First-principles data

Crystal & System & Theory & Remark & Transition level above valence band (+4/+3) [eV] & Transition level below conduction band (+4/+3) [eV] \\
\hline
baddeleyite (zirconium dioxide) & Te at the O position, 4-coordinate O site, mean O–Zr bond length 2.21 Å, spin-only moments 0 μB (charge +4) and 1 μB (charge +3) & DD-r2SCAN & it has rearranged away from the named sites; one charge is never the lowest (negative U); an unsure charge correction & 3.38 & 2.63 \\